Compound & Symmetry & System & Method & Remark & a_iso(¹⁷O) [MHz] & ¹⁷O dipolar hyperfine coupling T (A∥ = a_iso + 2T) [MHz] \\
\hline
alpha-quartz SiO2 & No. 154 & Ge substituting for Si neighboring an O interstitial, charge +1, spin 1/2, about C1 symmetry, nucleus: O with 1 O at 1.31 Å and 1 Si at 1.76 Å, part of the defect, 1.31 Å from the atom with the most spin & r2SCAN on HSE06 geometries & in a test radical the isotropic part was over 25% off the all-electron value & -63.3 & -79.6 \\